First-principles data

crystal & space group & functional & V/N [Å³/atom] \\
\hline
ordered Sc₀.₅In₀.₂₅Al₀.₂₅N & C2/m, No. 12 & PBEsol & 11 \\